Computed values

RS-DDH gives orthorhombic SiS2 in Ibam (remark: doubtful: the result may owe much to the strain of another method's geometry) a median energy of the optical transitions of 9.624 eV. HSE06+BSE predicts that cubic SnTiCl6 (tin titanium chloride) in Fm-3m has a median energy of the optical transitions of 3.372 eV. r2SCAN+rVV10 gives monoclinic RhSnTe (rhodium tin telluride) in P21/c a median energy of the optical transitions of 2.274 eV. rev-vdW-DF2 predicts that orthorhombic CN2OSe2 in P212121 has a median energy of the optical transitions of 4.912 eV. r²SCAN gives monoclinic YBiCu2Te4 (yttrium bismuth copper telluride) in P2/m a median energy of the optical transitions of 3.129 eV. r²SCAN predicts that cubic CaTiPb2O6 (calcium titanium lead oxide) in F-43m has a median energy of the optical transitions of 6.029 eV. GGA-PBEsol predicts that ZnAl2O4 spinel has a median energy of the optical transitions of 11.71 eV. GGA-PBEsol predicts that monoclinic BaCaAl2O5 (barium calcium aluminum oxide) in Cm (in the SrCaAl2O5 lattice) has a median energy of the optical transitions of 9.578 eV. MS-PBEl predicts that orthorhombic Ag2AsOF5 in Imm2 ((001)-plane biaxial strain: +2%) has a median energy of the optical transitions of 9.666 eV, an energy relative to the unstrained cell of 1.668 meV/atom and a mean in-plane stress, positive in tension of 0.965 GPa. GW (G0W0@r2SCAN) predicts that orthorhombic RbScGaF7 (rubidium scandium gallium fluoride) in Immm has a median energy of the optical transitions of 18.10 eV. r2SCAN+D3(BJ) predicts that Kr in Fm-3m has a median energy of the optical transitions of 13.59 eV. r²SCAN gives tetragonal Cs2SnH5F in I4mm (in the Rb2SnH5F lattice) a median energy of the optical transitions of 8.638 eV.